DFT-LDA run on Bi4SnTe7 (space group P-3m1, no. 164), neutral antisite Bi on the Te sublattice (Bi_Te) (site 1 of 4), 36-atom cell finished: calculated largest spacing between adjacent energy levels near the Fermi level = 0.209 eV, calculated electronic gap between occupied and empty levels = 0.000 eV
DFT (PBE) run on In2GaAlN4 (space group I-4), neutral Al-on-Ga antisite, 32-atom cell finished: calculated largest spacing between adjacent energy levels near the Fermi level = 0.938 eV, calculated electronic gap between occupied and empty levels = 0.938 eV
DFT (PBEsol) run on Al6As5P (space group P3m1, no. 156), Pb-on-Al substitution (Pb_Al) (site 5 of 6), 1 in 18 finished: calculated largest spacing between adjacent energy levels near the Fermi level = 0.739 eV, calculated electronic gap between occupied and empty levels = 0.000 eV
DFT (r2SCAN) run on SiO2 (space group C2) finished: calculated largest spacing between adjacent energy levels near the Fermi level = 6.460 eV, calculated electronic gap between occupied and empty levels = 6.460 eV [expt.: SiO2 (hexagonal, P3121): band gap = 8.9 eV (direct)]